{"compound": "a-HfO2 with a surface OH coverage of 6.7 per nm²", "system": "reaction Hf(NMe2)4 → HfC8H24N4(H)* (in which the surface's O-H bond parts, with what it took from the surface in brackets; Hf(NMe2)4 = tetrakis(dimethylamido)hafnium) at a full inhibitor layer of benzoic acid (bound by PhCOOH + OH* → C7H5O2* + H2O; 5.0 per nm²), slab cell with a surface area of 1.19 nm²", "method": "HSE06-D3(BJ)//r2SCAN+rVV10", "remark": "not checked against measurements; a surface atom is drawn up, over an unknown barrier; from a constrained structure, not a true saddle; one patch of a glass that a learned potential made", "ΔE‡ relative to the separated reactants [eV]": 3.29, "reaction barrier from the adsorbed state [eV]": 4.08}
{"compound": "Ru(0001) surface with a full monolayer of hydrogen adsorbed at fcc sites", "system": "reaction Hf(MeCp)2Me(OMe) → Hf(MeCp)2(OMe)* + Me* (Hf(MeCp)2Me(OMe) = methoxo(methyl)bis(methylcyclopentadienyl)hafnium), at a gas pressure of 10 Pa, in a 1.01 nm² simulation cell", "method": "transition-state theory on optB88-vdW//r2SCAN+rVV10", "remark": "r2SCAN+rVV10 missed its lab check on sticking probabilities; another reaction may be faster; crowded by its periodic images; from a constrained structure, not a true saddle; with estimated vibrations", "log10(k/s⁻¹) from the adsorbed state at 250 °C": 4.6}
{"compound": "pristine Cu(111)", "system": "reaction SiH3(NSi2H6) → SiH2(NSi2H6)* + H* at a full inhibitor layer of butanethiol (bound by BuSH → C4H9S* + ½ H2; 6.1 per nm²), at a gas pressure of 10 Pa, in a 1.48 nm² simulation cell", "method": "transition-state theory on optB88-vdW//r2SCAN+rVV10", "remark": "not checked against measurements; a surface atom is drawn up, over an unknown barrier; from a constrained structure, not a true saddle; with estimated vibrations", "E_a(from adsorbed state, 250 °C) in the Arrhenius rate law [eV]": 2.78, "log10(k/s⁻¹) from the adsorbed state at 250 °C": -16.8, "log10 of the reaction probability per surface collision at 250 °C": -29.3}
{"compound": "clean TiN(100) surface", "system": "reaction [C4H9S]* + MoO2(acac)2 → acac* + [C4H9S]MoO2(acac) (MoO2(acac)2 = bis(acetylacetonato)dioxomolybdenum) at a full inhibitor layer of butanethiol (bound by BuSH → C4H9S* + ½ H2; 5.6 per nm²), less one molecule per cell,, slab cell with a surface area of 1.78 nm²", "method": "rev-vdW-DF2//r2SCAN+rVV10", "remark": "not checked against measurements; other bonds change too; the reference layer relaxed to a lower form", "reaction energy to the fully separated products, referenced to the separated reactants [eV]": 0.88}
{"compound": "a-SiO2 with a surface OH coverage of 4.1 per nm²", "system": "reaction [C8H17O3P]H* + HfCp(NMe2)3 → [C8H17O3P]Hf(C5H5)(NMe2)2* + HNMe2 (HfCp(NMe2)3 = (cyclopentadienyl)tris(dimethylamido)hafnium) at a full inhibitor layer of octylphosphonic acid (bound by OctPO3H2 + OH* → PC8H18O3* + H2O; 4.1 per nm²), at a gas pressure of 10 Pa, in a 1.45 nm² simulation cell", "method": "transition-state theory on ωB97M-V//r2SCAN+rVV10", "remark": "not checked against measurements; from a constrained structure, not a true saddle; one patch of a glass that a learned potential made; the slab has a lower form; with estimated vibrations", "E_a(from adsorbed state, 250 °C) in the Arrhenius rate law [eV]": 3.99, "log10(k/s⁻¹) from the adsorbed state at 250 °C": -28.2, "log10 of the reaction probability per surface collision at 250 °C": -40.9}
{"compound": "a-Al2O3 with a surface OH coverage of 7.2 per nm²", "system": "reaction [C2H5O]* + Mo(NtBu)2(NMe2)2 → NMe2* + [C2H5O]Mo(NtBu)2(NMe2) (Mo(NtBu)2(NMe2)2 = bis(tert-butylimido)bis(dimethylamido)molybdenum) at a full inhibitor layer of ethanol (bound by EtOH + OH* → C2H5O* + H2O; 5.4 per nm²), less one molecule per cell,, at a gas pressure of 10 Pa, in a 1.11 nm² simulation cell", "method": "transition-state theory on r2SCAN+rVV10", "remark": "not checked against measurements; from a constrained structure, not a true saddle; one patch of a glass that a learned potential made; the constraint may raise the top; the slab has a lower form; with estimated vibrations", "log10 of the reaction probability per surface collision at 250 °C": -18.3}
{"compound": "W(110) with a (2×1) array of threefold-coordinated O adatoms at a coverage of 0.5 ML", "system": "reaction [C4H9S]* + MoCl5 → Cl* + [C4H9S]MoCl4 at a full inhibitor layer of butanethiol (bound by BuSH → C4H9S* + ½ H2; 5.3 per nm²), at a gas pressure of 10 Pa, in a 1.70 nm² simulation cell", "method": "transition-state theory on optB88-vdW//r2SCAN+rVV10", "remark": "not checked against measurements; a higher saddle may lie on the way; an inhibitor lifts off the surface, over an unknown barrier; each molecule is taken to wait as the bound ion; from a constrained structure, not a true saddle; the adsorbed precursor is ionized, so this holds only at about one per cell; with estimated vibrations", "E_a(from adsorbed state, 400 °C) in the Arrhenius rate law [eV]": 1.73, "log10(k/s⁻¹) from the adsorbed state at 400 °C": -0.5}
{"compound": "hydroxyl-covered hexagonal La2O3(0001) (OH coverage 10.0 nm⁻²)", "system": "reaction [C6H6N]* + MoO2Cl2 → Cl* + [C6H6N]MoO2Cl at a full inhibitor layer of aniline (bound by aniline + OH* → C6H6N* + H2O; 3.3 per nm²), slab cell with a surface area of 1.20 nm²", "method": "r2SCAN+rVV10", "remark": "not checked against measurements; other bonds change too; the slab has a lower form; the surface has many forms, and lower ones may exist", "energy change of reaction from isolated reactants to adsorbed products [eV]": -1.66}
{"compound": "H-terminated Si(100)-(2×1), one H per surface dimer atom", "system": "H2O adsorbed on a full inhibitor layer of butylphosphonic acid (bound by BuPO3H2 + H* → PC4H10O3* + H2; 5.1 per nm²), at a gas pressure of 10 Pa, in a 1.18 nm² simulation cell", "method": "transition-state theory on rev-vdW-DF2//r2SCAN+rVV10", "remark": "r2SCAN+rVV10 missed its lab check on layers' densities and losses", "log10 θ_mol,eq (fractional, non-reactive) at 250 °C": -8.9}
{"compound": "bare cubic TaN(100), distorted", "system": "reaction BuSH → SBu* + H* (by S-H scission, with the H going to the surface's N; BuSH = butanethiol), at a gas pressure of 10 Pa, in a 1.54 nm² simulation cell", "method": "transition-state theory on r2SCAN+rVV10", "remark": "this method missed its lab check on sticking probabilities; a structure isn't fully relaxed; the ideal slab's distortion is peculiar to this cell; with estimated vibrations", "log10 of the pre-exponential factor for the reaction from the adsorbed state in s⁻¹ at 250 °C": 12.6, "log10(k/s⁻¹) from the adsorbed state at 250 °C": 10.3}
{"compound": "pristine Mo(110)", "system": "reaction [C4H9S]* + MoO2(acac)2 → acac* + [C4H9S]MoO2(acac) (MoO2(acac)2 = bis(acetylacetonato)dioxomolybdenum) at a full inhibitor layer of butanethiol (bound by BuSH → C4H9S* + ½ H2; 5.9 per nm²), less one molecule per cell,, slab cell with a surface area of 1.54 nm²", "method": "rev-vdW-DF2//r2SCAN+rVV10", "remark": "not checked against measurements; from a constrained structure, not a true saddle; the top may be a constrained point on the way into the layer", "ΔE‡ relative to the separated reactants [eV]": 2.61}
{"compound": "(0001) face of beta-Si3N4 with a mixed termination of 6.0 Cl and 6.0 NH per square nanometre", "system": "reaction N-H* + RuO4 → N-RuO3(OH)*, slab cell with a surface area of 1.50 nm²", "method": "optB88-vdW//r2SCAN+rVV10", "remark": "not checked against measurements", "energy change of reaction from isolated reactants to adsorbed products [eV]": 2.60}